Experiment gives AlP (F-43m) a band gap of 2.45 eV (300 K). When zinc-blende AlP is calculated with GW (G0W0 from r2SCAN), the theoretical band gap is 2.64 eV.